Calculations on a 2D sheet of Bi₄TeS₅ with PBE+rVV10L (remark: doubtful: it includes the strain energy of another functional's geometry) yield an E_form of -0.3 eV/atom.